First-principles data

[LAK on r2SCAN geometries] amorphous mixed oxide of indium, gallium and zinc in the atomic proportions 1:4:1, Ga atom (bonded to 4 O; 3.45 Å from the defect) at interstitial H (charge +1; as a hydroxyl; nearest metals Ga at 2.4 Å, Ga at 2.4 Å, Ga at 2.8 Å, Zn at 3.0 Å and Ga at 3.1 Å) (remark: such values missed their lab check; a learned potential made the glass): ⁷¹Ga quadrupole coupling constant (C_Q) = 18.6 MHz